DFT results

Calculations on FeNi3Cu4 in No. 139 (under 15 GPa) with HSE06 hybrid DFT yield a density of states within about 0.2 eV of the Fermi level of 0.357 states/eV per atom, a spin polarisation near the Fermi level of -40.51 % and a largest spin moment on one atom of 3.234 μB.
With DFT (PBEsol), we obtain for AuTaS3 in No. 63 a density of states within about 0.2 eV of the Fermi level of 0.052 states/eV per atom.
With r2SCAN meta-GGA, we obtain for BaMg2LaMn in P4/mmm a density of states within about 0.2 eV of the Fermi level of 0.790 states/eV per atom, a spin polarisation near the Fermi level of -23.65 % and a largest spin moment on one atom of 3.251 μB.
Calculations on CuSnZn2O4 in No. 44 (under 4 GPa) with r²SCAN+D3(BJ) yield a density of states within about 0.2 eV of the Fermi level of 0.283 states/eV per atom.
With DFT (PBEsol), we obtain for Fe2NiB2 in P4/mbm a density of states within about 0.2 eV of the Fermi level of 0.851 states/eV per atom, a spin polarisation near the Fermi level of -7.63 %, a largest spin moment on one atom of 1.462 μB, a magnetocrystalline anisotropy (positive for an easy axis) of -0.064 meV/atom, a magnetocrystalline anisotropy per volume (positive for an easy axis) of -1.244 MJ/m³ and an orbital moment of the most magnetic element of 0.018 μB.
Calculations on Ta2SnS4Se2 in No. 156 (-1.2% (0001) biaxial strain) with rev-vdW-DF2 yield a density of states within about 0.2 eV of the Fermi level of 0.723 states/eV per atom, an energy relative to the unstrained cell of 2.471 meV/atom and a mean in-plane stress, positive in tension of -1.424 GPa.
With rSCAN, we obtain for Sc2BiSe in No. 160 a density of states within about 0.2 eV of the Fermi level of 0.609 states/eV per atom and a mean Fermi velocity of 3.204 10⁵ m/s.
With DFT (PBEsol), we obtain for TiNb2Ru4Al in R-3m (+1% biaxial strain in the (0001) plane) a density of states within about 0.2 eV of the Fermi level of 0.438 states/eV per atom, an energy relative to the unstrained cell of 3.736 meV/atom and a mean in-plane stress, positive in tension of 3.913 GPa.
Calculations on PtNO2F6 in No. 65 with revTPSS yield a density of states within about 0.2 eV of the Fermi level of 0.626 states/eV per atom, a spin polarisation near the Fermi level of -84.30 % and a largest spin moment on one atom of 0.465 μB.
Calculations on Na2PdNiH6 in P-3m1 with DFT (PBEsol) yield a density of states within about 0.2 eV of the Fermi level of 0.133 states/eV per atom, a shear modulus (Hill average) of 17.39 GPa, a Young's modulus (Hill average) of 45.19 GPa, an elastic constant C11 of 48.19 GPa, an elastic constant C12 of 19.54 GPa and an elastic constant C13 of 6.08 GPa.
With DFT (PBEsol), we obtain for AgZnGaSe3 in No. 8 a density of states within about 0.2 eV of the Fermi level of 0.036 states/eV per atom.
Calculations on CoTa in No. 221 with DFT-LDA (remark: not the ground state) yield a density of states within about 0.2 eV of the Fermi level of 1.560 states/eV per atom, a mean Fermi velocity of 3.456 10⁵ m/s and a largest spin moment on one atom of 0.000 μB.